{"compound": "cubic elemental silicon", "space_group": "No. 227", "system": "Cl_i at the interstitial-type Frank partial, Burgers vector 1/3⟨111⟩, line along ⟨110⟩, fault plane (111), core structure: 5/7 ring, with every atom fourfold, one defect per 15.4 Å of line", "method": "DFT-r2SCAN", "remark": "this method missed its lab check", "defect–dislocation binding energy for q = +1, positive for attraction [eV]": 2.17}